Calculated properties

We ran r2SCAN on Cd on Si's site in α-quartz SiO2 [P3221] and found that its Bader charge of the Cd atom in charge state -2 is 1.33 e. We ran r2SCAN+rVV10 on Pca2_1 ZrO$_{2}$ with 12.5 cat.% Al filling consecutive cation layers one by one along the a axis and compensating V_O on 3.12% of O sites (stress-free, Zr28Al4O62 cell) (remark: not checked against measurements; the polar phase is strongly distorted) and found that its VRH bulk modulus is 200 GPa and its modulus of rigidity (Hill average) is 81 GPa.